Compound & Space group & Method & Remark & Electronic density of states near the Fermi level (within about 0.4 eV) [states/eV per atom] \\
\hline
Sr2Pd4CuGe3 & P-4m2 & DFT (PBEsol) & doubtful: it relaxed to a cell whose proportions differ from the given one's by over 8% & 0.533 \\
ZnAs4 & P21/c & revTPSS & - & 0.119 \\